Simulation summary

## clean Cu(111) vs. amorphous SiO2 with 4.1 OH/nm², initial uptake of (cyclopentadienyl)tris(dimethylamido)hafnium after the inhibitor methanethiol (100 Pa; a layer with a one-molecule gap in each cell wherever it stays), under 10 Pa of precursor
transition-state theory on optB88-vdW//r2SCAN+rVV10 (no better than guessing on published processes) results
remark: r2SCAN+rVV10 missed its lab check on sticking probabilities; first steps on ideal surfaces, not a film's selectivity; one patch of a glass that a learned potential made; the slab has a lower form; this approach missed its lab check on selectivity
log10 of the uptake rate ratio of Cu(111) to SiO2 at 150 °C: -5.6

## trinickel silicide (space group Pm-3m, no. 221), O interstitial migration, p(H2O) = p(H2) = 1 bar, assuming a dilute solution and no compound formation
PBEsol + harmonic transition-state theory on rescaled r2SCAN geometries and vibrations results
remark: not checked against measurements
log₁₀ of the permeability Φ (atoms m⁻¹ s⁻¹) at 100 °C: -36.3
log₁₀ of the permeability Φ (atoms m⁻¹ s⁻¹) at 400 °C: -10.9
log₁₀ of the permeability Φ (atoms m⁻¹ s⁻¹) at 800 °C: 1.0